Calculated properties

formula & case & method & remark & result \\
\hline
a-InGaZnO₄ & Zn atom (bonded to 4 O; 3.76 Å from the defect) at an O vacancy (charge 0; the missing O was bonded to 1 In and 3 Zn; nearest metals Zn at 1.7 Å, Zn at 1.9 Å, In at 2.0 Å, Zn at 2.5 Å and Ga at 3.5 Å) & LAK on r2SCAN geometries & such values missed their lab check; a learned potential made the glass; it may ionize in a larger cell & ⁶⁷Zn NQCC (C_Q) 17.5 MHz \\
amorphous In-Zn-O with In:Zn = 1:3 & Zn atom (bonded to 4 O at 1.93 to 1.98 Å), non-defective cell, melt-quench realization 4 & HSE06 on r2SCAN geometries & such values missed their lab check; a learned potential made the glass & ⁶⁷Zn NQCC (C_Q) 17.5 MHz \\
amorphous In-Ga-Zn oxide (In:Ga:Zn = 5:1:6) & Zn atom (bonded to 4 O; 3.64 Å from the defect) at an O vacancy (charge +2; the missing O was bonded to 2 In and 2 Zn; nearest metals In at 2.2 Å, Zn at 2.2 Å, Zn at 2.2 Å, In at 2.3 Å and Zn at 3.6 Å) & DFT (r2SCAN) & such values missed their lab check; a learned potential made the glass; includes a lasting rearrangement of the glass & ⁶⁷Zn NQCC (C_Q) -13.1 MHz; asymmetry parameter η of the electric field gradient tensor 0.74 \\
amorphous phase of In-Ga-Zn-O with 1:3:6 cation stoichiometry & Zn atom (bonded to 5 O; 3.65 Å from the defect) at interstitial H (charge -1; as a hydroxyl; nearest metals Ga at 2.3 Å, Zn at 2.4 Å, Zn at 2.7 Å, Zn at 2.8 Å and In at 3.0 Å) & DFT (r2SCAN) & such values missed their lab check; a learned potential made the glass; metals trap two of the electrons, and in HSE06 such forms are almost never as stable as charge +1 & ⁶⁷Zn NQCC (C_Q) 19.4 MHz; asymmetry parameter η of the electric field gradient tensor 0.89 \\